First-principles data

| formula | case | functional | remark | log10 of the uptake rate ratio of W(110) to Si3N4 at 250 °C | log10 of the uptake rate ratio of W(110) to Si3N4 at 400 °C |
|---|---|---|---|---|---|
| clean W(110) vs. a-Si3N4 bearing 4.3 NH2/nm² and 4.3 NH/nm² | initial uptake of MoCl5 after the inhibitor bis(dimethylamino)dimethylsilane (100 Pa; a layer with a one-molecule gap in each cell wherever it stays), precursor at 10 Pa | transition-state theory on rev-vdW-DF2//r2SCAN+rVV10 (no better than guessing on published processes) | this method missed its lab check on sticking probabilities; first steps on ideal surfaces, not a film's selectivity; one patch of a glass that a learned potential made; the slab has a lower form; this approach missed its lab check on selectivity; uptake on Si3N4 may be too high; uptake on W(110) may be too high | 0.0 | 0.5 |